DFT results

Compound; Symmetry; System; Method; Volume per atom [Å3/atom]
BaSr2Ti3O9; P-3m1, No. 164; biaxial ε_∥ = +1%, (0001) plane; DFT-r2SCAN; 12.4